First-principles data

- Hf0.5Zr0.5O2 (polar orthorhombic Pca2₁) doped with Mg on 3.12% of the cation sublattice and charge-balanced by vacancies on 1.56% of O sites, stress-free, one Zr16Hf15MgO63 SQS, homogeneous ferroelectric reversal along the tetragonal-mediated path: HSE06 on r2SCAN+rVV10 geometries (remark: not checked against measurements) ferroelectric switching energy barrier 46.4 meV per formula unit
- the aqueous oxidation of the Si-C bond of Si(OSiH3)3-CH3 (a cluster model of a low-k organosilicate) by peracetic acid, 3 further explicit waters, etchant at 1 mol/L, multistep oxidation: ωB97M-V/SMD//B3LYP-D4 (remark: this method missed its lab check; probably too high, as this functional overestimates saddles with a long O-O bond) ΔE‡_elec(gas) contribution to ΔG‡ (25 °C) 103.4 kJ/mol, contribution of implicit solvation to the free energy of activation at 25 °C -6.7 kJ/mol, vibrational zero-point term in the activation Gibbs energy at T = 25 °C 8.2 kJ/mol, thermal enthalpy term ΔH‡_therm of the Gibbs energy of activation at 25 °C -5.6 kJ/mol, entropy term (-TΔS) of the free energy barrier at 25 °C 70.6 kJ/mol